Simulation summary

## CsBaMg3P3 in P4/nmm
LAK results
calculated least direct gap: 1.73 eV

## K<sub>5</sub>Na<sub>3</sub>O<sub>4</sub> in Amm2, no. 38
HSE06 results
calculated least direct gap: 3.06 eV
density: 2.40 g/cm³

## NaAg(CN)2 in P63/mmc
HSE06 results
calculated least direct gap: 3.87 eV

## needle-like SrHfSe<sub>3</sub> in Pnma, no. 62
HSE06 results
calculated least direct gap: 0.88 eV

## Rb7Br9 in Pccm
HSE06 results
calculated least direct gap: 3.36 eV

## BeTiN2 in I-42d
r2SCANh results
calculated least direct gap: 3.23 eV
density: 3.59 g/cm³

## MgZnMn<sub>2</sub>O<sub>4</sub> in Pm, no. 6
r2SCAN+U results
calculated least direct gap: 1.31 eV

## Li<sub>2</sub>BaPbF<sub>6</sub> in Fm-3m, no. 225
HSE06 results
calculated least direct gap: 6.64 eV
calculated band gap with spin-orbit coupling: 5.79 eV
density: 6.40 g/cm³
energy above competing phases: 40 meV/atom

## Rb<sub>2</sub>CuP<sub>3</sub>S<sub>9</sub> in P1, no. 1
HSEsol results
calculated least direct gap: 3.46 eV
density: 2.27 g/cm³
energy above competing phases: 10 meV/atom

## TaTe4I in P-1
HSE06 results
calculated least direct gap: 0.70 eV

## Li<sub>2</sub>CoH<sub>5</sub> in Cmcm, no. 63
PBE results
calculated least direct gap: 0.63 eV

## Tl<sub>3</sub>BO<sub>3</sub> in P-62m, no. 189
HSE06 results
calculated least direct gap: 1.82 eV

## ScP<sub>5</sub> in P2<sub>1</sub>/m, no. 11
HSE06 results
calculated least direct gap: 1.20 eV

## Tl2Cu2TiS4 in P42/mcm
HSE06 results
calculated least direct gap: 2.28 eV

## K<sub>2</sub>TlH<sub>3</sub>S<sub>3</sub> in R3, no. 146
HSE06 results
calculated least direct gap: 3.70 eV

## NaBe<sub>2</sub>(BO<sub>3</sub>)F<sub>2</sub> in P2<sub>1</sub>, no. 4
HSE06 results
calculated least direct gap: 8.11 eV